First-principles data

Calculations on La2TiAu3Ge4 (space group P-4m2) with r2SCAN meta-GGA yield a density of states at the Fermi level with spin-orbit coupling of 0.42 per eV per atom.
With r2SCAN meta-GGA, we obtain for La2Pd6GeB (space group R-3m) a ρ × λ (worst axis) of 29.2 ×10⁻¹⁶ Ω m².
Calculations on CaMg4Cu2 (space group Cmmm) with r2SCAN meta-GGA yield a plasma frequency of 6.65 eV, a root-mean-square Fermi velocity of 9.06 ×10⁵ m/s, a product of electrical resistivity ρ and carrier mean free path λ of 10.5 ×10⁻¹⁶ Ω m², a smallest principal plasma frequency of 6.46 eV, a maximum plasma energy ħω_p of 6.77 eV and a resistivity scaling figure of merit ρλ for the best axis of 9.95 ×10⁻¹⁶ Ω m².
Calculations on Sc6RhZn5 (space group Cmmm) with r2SCAN meta-GGA yield a L* value of 74, an a* value of 1, a b* value of 4 and a C*_ab of 4.
Calculations on Rb2TlNpBr6 (space group P2_1/c) with r2SCAN+rVV10 yield a Np local moment of 3.75 Bohr magnetons.
Calculations on MnGaCl5 (space group C2/c) with r2SCAN+U+rVV10 shifted to the HSE06 gap yield a principal refractive index at 589 nm (16° from a) of 1.78, a RI at 589 nm (along b) of 1.79 and a n at 589 nm along the indicatrix axis 12° from the crystallographic c axis of 1.83.
With r2SCAN meta-GGA, we obtain for MnAmOTe2 (space group C2/m) a shear modulus μ of 23.6 GPa, a modulus of elasticity in tension of 62.3 GPa, a Poisson's ratio of 0.32, a ρ of 8.44 g/cm³, a B of 53.3 GPa and a universal anisotropy factor A_U of 1.4.
Calculations on AgBi(SeO4)2 (space group I-4) with r2SCAN shifted to the HSE06 gap yield a direct optical absorption onset E_onset at 1 μm⁻¹ of 3.88 eV, a theoretical energy difference ΔE (absorption onset minus band gap) of 0.27 eV, a direct optical absorption onset E_onset at 10 μm⁻¹ of 4.17 eV, an α_direct at λ = 589 nm of 0.00 per μm and an ideal solar conversion efficiency of a 0.5 micron thick PV cell without phonon-assisted absorption of 0.1 %.